Cd1 Mg2 S2 Se1 (space group Cmc2_1), N on the S site (N_{S}), defect formation energy minimized over growth conditions | r2SCAN+rVV10 with HSE06 band edges | energy of formation for net charge +3 with the electron chemical potential at the VBM 2.74 eV | energy of formation for net charge +2 with the electron chemical potential at the VBM 2.53 eV | energy of formation for net charge 0 with the electron chemical potential at the VBM 2.91 eV | energy of formation for net charge -1 with the electron chemical potential at the VBM 3.79 eV